Within PBE0-D3(BJ), the gas-phase reaction FeCpI(CO)2 → FeI(CO)2 + Cp is found to have a closest Fe···C distance to the leaving ligand in the undissociated reactant of 2.068 Å, a longest Fe–C distance to the leaving group in the reactant of 2.110 Å, a total Wiberg-Mayer bond order to the dissociating ligand of 1.37, a net charge on the dissociating ligand in the undissociated reactant from Bader analysis of -0.13 e and a bond snapping energy (electronic, unrelaxed fragments) of 425 kJ mol⁻¹.
Within PBE0-D3(BJ), the gas-phase reaction Fe(MeCp)2 → Fe(MeCp) + MeCp is found to have a closest Fe···C distance to the leaving ligand in the undissociated reactant of 2.030 Å, a longest Fe–C distance to the leaving group in the reactant of 2.039 Å, a total Wiberg-Mayer bond order to the dissociating ligand of 1.64, a net charge on the dissociating ligand in the undissociated reactant from Bader analysis of -0.39 e and a bond snapping energy (electronic, unrelaxed fragments) of 492 kJ mol⁻¹.